The (2-1-16) surface of MgSn(BO3)2 (R-3) was studied in r²SCAN, where its E_surf equals 1.3 J m⁻².